Crystal & Space group & Case & Method & Remark & Result \\
\hline
lutetium yttrium oxide LuYO3 & P3m1 & ε = +1% along [11-20], all other strain components zero & PET-OMat-S (machine-learned potential) & - & ΔE vs. the undeformed cell 0.984 meV atom⁻¹; uniaxial stress (+ tensile, − compressive) 2.398 GPa \\
Cs2FH & R-3m & ε_[0001] = +1.2%, uniaxial & DFT (LDA) & - & ΔE vs. the undeformed cell 0.262 meV atom⁻¹; uniaxial stress (+ tensile, − compressive) 0.255 GPa \\
lithium aluminum hydride & P-43m & (110)-plane biaxial strain: +0.75% & DFT (PBEsol) & - & ΔE vs. the undeformed cell 0.059 meV atom⁻¹; avg. in-plane stress (+ = tension) 0.256 GPa \\
Sn3Si5 & P-43m & +1.2% uniaxial strain along [111] & MACE-MPA-0 (machine-learned potential) & - & ΔE vs. the undeformed cell 0.981 meV atom⁻¹; uniaxial stress (+ tensile, − compressive) 1.008 GPa \\
In2GaAlN4 & Pc & +1.6% biaxial strain in the (001) plane, other dimensions held & PET-OMat-S+D3(BJ) (machine-learned potential) & - & ΔE vs. the undeformed cell 7.890 meV atom⁻¹; avg. in-plane stress (+ = tension) 5.762 GPa \\
Mg4SeTe3 & P3m1 & (0001)-plane biaxial strain: +0.75% & DFT (PBE) & - & ΔE vs. the undeformed cell 0.693 meV atom⁻¹; avg. in-plane stress (+ = tension) 0.453 GPa \\
copper indium aluminum oxide Cu3In2AlO6 & C2/m & (010)-plane biaxial strain: +3% & DFT (PBE) & doubtful: it includes the strain energy of another functional's geometry & ΔE vs. the undeformed cell 2.227 meV atom⁻¹ \\
cubic BaZrO3 & Pm-3m & +1.6% biaxial strain in the (110) plane & PET-OMAD-S (machine-learned potential) & - & ΔE vs. the undeformed cell 6.790 meV atom⁻¹; avg. in-plane stress (+ = tension) 4.516 GPa \\
indium gallium aluminum oxide InGa2AlO6 & R3 & ε_[1-100] = +3%, uniaxial & DFT (PBEsol) & - & ΔE vs. the undeformed cell 6.755 meV atom⁻¹; uniaxial stress (+ tensile, − compressive) 7.155 GPa \\
hafnium zirconium titanium nitride HfZrTi2N4 & Pmmm & (010)-plane biaxial strain: -0.8% & MACE-MPA-0 (machine-learned potential) & - & ΔE vs. the undeformed cell 2.534 meV atom⁻¹; avg. in-plane stress (+ = tension) -4.721 GPa \\
zinc-blende AlP & F-43m & +2% biaxial strain in the (001) plane, other dimensions held & PET-OMat-S (machine-learned potential) & - & ΔE vs. the undeformed cell 9.315 meV atom⁻¹; avg. in-plane stress (+ = tension) 3.438 GPa \\
AgBiO3 & R-3 & -2.4% biaxial strain in the (0001) plane, other dimensions held & PET-OMAD-S (machine-learned potential) & - & ΔE vs. the undeformed cell 15.72 meV atom⁻¹; avg. in-plane stress (+ = tension) -7.682 GPa \\